formula	symmetry	case	theory	remark	result
low-density a-InGaZnO₄ model with ρ = 5.53 g·cm⁻³	-	Zn atom (bonded to 4 O; 3.42 Å from the defect) at an O vacancy holding one H (charge +1; as H on metal; the missing O was bonded to 3 In and 1 Ga; nearest metals Ga at 1.9 Å, In at 2.3 Å, In at 2.4 Å, In at 2.5 Å and In at 3.0 Å)	r2SCAN meta-GGA	such values missed their lab check; a learned potential made the glass	⁶⁷Zn quadrupolar coupling constant C_Q 12.8 MHz; electric-field-gradient (EFG) asymmetry η 0.53
H-terminated Si(001)-(2×1) except at the reaction site	-	reaction BH2* + H* → BH* + H2(g) (elimination from an adsorbed fragment; the group's H leaves with the other site's H) at the two atoms of one dimer (Ge-BH2 and Ge-H), surface supercell of 2.36 nm²	ωB97M-V//r²SCAN+rVV10	not checked against measurements; other bonds change too; the surface rearranged as it relaxed	desorption energy of the volatile product 0.03 eV
surface reaction SiClF₂_ads → SiF₂_ads + Cl_ads on C54-type TiSi₂(131) terminated by both Si and Ti atoms (axis convention a < b < c)	-	-	harmonic transition-state theory on rev-vdW-DF2	this method missed its lab check on barriers	log10 k_fwd (s⁻¹) at 200 °C 12.2; log10 k_fwd (s⁻¹) at 300 °C 12.2; log10 k_fwd (s⁻¹) at 400 °C 12.2; log10 of the site-normalized backward rate constant in s⁻¹ at unit coverages, 300 °C 7.1
reaction Al(C2H5)3(g) + RuO4(g) → RuAl(s) + 3/2 C2H4(g) + 3/2 C2H6(g) + 2 O2(g)	-	-	ωB97M-V with measured sublimation enthalpies and rev-vdW-DF2's formation energy of the solid	this method missed its lab check	reaction enthalpy at 298 K -0.77 eV
gaseous Mo(EtCp)2H	-	name: bis(ethylcyclopentadienyl)hydridomolybdenum	ωB97M-V//ωB97X-D3(BJ)	not checked against measurements	vertical IE 5.98 eV; EA (vertical) 0.45 eV; adiabatic electron affinity (AEA) 0.61 eV; E(neutral) − E(anion) at the anion's equilibrium geometry 0.68 eV
Ti–La pair (neutral atoms, isolated)	-	head-on impact, CM-frame energies, lowest electronic state obtained	scalar-relativistic r²SCAN	not checked against measurements; r2SCAN's free Ti atom has a configuration that isn't the lowest in CCSD(T); r2SCAN's free La atom has a configuration that isn't the lowest in CCSD(T)	distance of closest approach r0 at E = 1 eV 1.857 Å; distance of closest approach r0 at E = 3 eV 1.767 Å; distance of closest approach r0 at E = 10 eV 1.601 Å; distance of closest approach r0 at E = 30 eV 1.381 Å; distance of closest approach r0 at E = 100 eV 1.104 Å
the gas-phase dissociation ZrH2F → ZrHF + H	-	-	ωB97M-V//ωB97X-D3(BJ)	not checked against measurements	dissociation energy at 0 K 3.19 eV
diamond cubic silicon	-	defect pair of the iron interstitial and the hydrogen interstitial, N↑ − N↓ equivalent to 2 μB at q = +1 and 3 μB at q = 0, higher-lying local minimum at q = +1	HSE06 hybrid DFT	such energies were too low in their lab check	vertical luminescence energy for conduction-band electron capture, initial defect charge +1 0.85 eV; vertical defect-to-conduction-band transition energy, initial charge 0 1.04 eV; vertical PL energy, valence band hole captured by the defect at q = 0 0.10 eV; vertical optical transition energy for hole ionization at q = +1 0.30 eV
SiH₄ on O/Ru(0001) at an O precoverage of 11.8 atoms/nm²	-	A = 1.02 nm²	rev-vdW-DF2	it may split as it lands	length of the longest Si-H bond within the adsorbed species 1.50 Å
gas-phase dissociation GeCl2(NHMe2)⁺ → GeCl2 + HNMe2⁺	-	-	ωB97M-V//ωB97X-D3(BJ)	not checked against measurements	fragmentation energy at 0 K 0.97 eV
gas-phase dissociative ionization e⁻ + MoCp(OH)2 → MoCp(OH) + OH⁺ + 2 e⁻	-	-	PBE0-D3(BJ)//ωB97X-D3(BJ)	not checked against measurements; a ground state's spin is unsure	thermochemical threshold at 0 K 16.52 eV
oxygen vacancy in amorphous In–Ga–Zn–O (In:Ga:Zn = 3:1:1)	-	average of all samples	HISS	a learned potential made the glass; not checked against measurements; some of its traps are shallow in r2SCAN, and may ionise in a larger cell	depth of the thermodynamic transition level ε(+2/0) below the CBM, using the most stable site for each charge -0.16 eV
CuAl2	I4/mcm	interstitial F	r²SCAN + defect scattering theory	not checked against measurements	direction-averaged residual resistivity per atomic percent in the dilute limit 4.62 μΩ cm per at.%; a-axis residual resistivity per atomic percent in the dilute limit 4.84 μΩ cm per at.%; residual resistivity increase per at.% of defects along [001], dilute limit 4.18 μΩ cm per at.%
SrAg₂Si₂	I4/mmm, no. 139	monocrystalline with (100) top facet, current flow in the plane of that facet and normal to [010], zero surface specularity	r²SCAN + a Boltzmann size-effect model	not checked against measurements; its bulk resistivity comes from a calculation that missed its lab check	resistivity of a 5 nm wide square wire at 295 K 30.6 μΩ-cm; resistivity of a 10 nm wide square wire at 295 K 18.9 μΩ-cm; resistivity of a 20 nm wide square wire at 295 K 13.0 μΩ-cm
C_Si in IrSi(011) (Si termination, depth 2.7 Å)	-	axis convention b < a < c, C relaxes away from the substitutional site	rev-vdW-DF2	-	C height above the topmost atoms of the clean surface -2.54 Å; displacement Δr of C from its nominal lattice site 0.89 Å; shortest C–Ir distance 1.99 Å; q_Bader(C) -0.41 e; largest atomic displacement in the host lattice 1.01 Å
monoclinic HfO2	P21/c	vacancy of O next to a vacancy of O, charge -1, spin 1/2, on the O site with 4 Hf at a mean 2.20 Å and the O site with 4 Hf at a mean 2.20 Å, about Ci symmetry, nucleus: O with 3 Hf at 2.04 to 2.13 Å, 3.69 Å from the atom with the most spin, mean of 2 alike	PBEsol on HSE06 geometries	-	¹⁷O A_iso -2.63 MHz; anisotropic part b of the ¹⁷O hyperfine interaction (A∥ = a_iso + 2b) -0.37 MHz; ¹⁷O quadrupole coupling constant -0.47 MHz; integrated spin magnetization in the atom's Voronoi volume 0.014 electrons
gas-phase reaction ZnF2 + NH3 → ZnF(NH2) + HF	-	-	PBE0-D3(BJ)	-	absolute value of the TS imaginary frequency 291 1/cm; length of the N-H bond being cleaved at the first-order saddle point 1.377 Å; length of the Zn-F bond being cleaved at the first-order saddle point 2.214 Å; r‡(F···H), forming 1.079 Å; r‡(Zn···N), forming 1.880 Å
gas-phase dissociative electron attachment e⁻ + GaMeI2 → GaI2⁻ + CH3	-	-	r²SCAN-D4//ωB97X-D3(BJ)	not checked against measurements	thermochemical threshold at 0 K -0.30 eV
a-SiO₂ with a surface OH coverage of 4.1 per nm²	-	bis(ethylcyclopentadienyl)ruthenium adsorbed on a full inhibitor layer of HCOOH (bound by HCOOH + OH* → CHO2* + H2O; 4.1 per nm²), less one molecule per cell,, supercell area of 1.45 nm²	transition-state theory on r²SCAN+rVV10	not checked against measurements; one patch of a glass that a learned potential made; the slab has a lower form; with estimated vibrations	activation energy for molecular desorption from the Arrhenius equation at 250 °C 0.76 eV; log10 of the pre-exponential factor for molecular desorption in s⁻¹ at 250 °C 18.2; base-10 logarithm of the rate constant for desorption of the intact molecule in s⁻¹ at 150 °C 9.1; base-10 logarithm of the rate constant for desorption of the intact molecule in s⁻¹ at 250 °C 10.9; base-10 logarithm of the rate constant for desorption of the intact molecule in s⁻¹ at 350 °C 12.1
zinc blende AlN with In on 16.7% of the cation sites	-	stress-free, one quasi-random Al40In8N48 cell	HSE06 on r²SCAN+rVV10 geometries	not checked against measurements	energy referenced to the wurtzite polymorph 19.9 meV per formula unit
wurtzite-phase ZnO (101̄0) surface without adsorbates	-	etch step CHF3(g) → CHF2 (on 1 O) + F (on 2 Zn) (CHF3 breaking its C-F bond), in-plane cell area of 1.34 nm²	rev-vdW-DF2//r²SCAN+rVV10	not checked against measurements; a lower path may exist	activation barrier relative to the adsorbed reactants 1.95 eV; ΔETS vs. isolated reactants 1.52 eV; reverse barrier 2.43 eV; overall activation barrier ΔE‡ (largest uphill difference between any state and a subsequent one) 1.95 eV
gas-phase negative ion formation via e⁻ + SbFBr → SbBr⁻ + F	-	-	CCSD(T)//ωB97X-D3(BJ)	not checked against measurements	thermochemical threshold at 0 K 2.72 eV
gas-phase reaction Zr(nPr)(OMe)3 → Zr(OMe)3 + nPr	-	-	a collision-limit estimate on ωB97M-V//PBE0-D3(BJ)	not checked against measurements	log10 of an upper bound on the high-pressure rate constant in s⁻¹ at 200 °C -10.6; log10 of an upper bound on the high-pressure rate constant in s⁻¹ at 300 °C -5.2; log10 of an upper bound on the high-pressure rate constant in s⁻¹ at 400 °C -1.4
GeS₂ glass	-	one Ar atom, static geometry at the minimum-energy site of one simulation cell, centre 3.25 Å from the closest atom of the guest-free glass, closest contact Ar···Ge = 3.40 Å	r²SCAN+rVV10	a learned potential made the glass	maximum guest harmonic frequency in the frozen-host approximation 90 1/cm; rigid-host harmonic frequency ω of guest mode 2 (in descending order of frequency) 70 1/cm; 3rd highest harmonic eigenfrequency of the guest with the glass immobilised 50 1/cm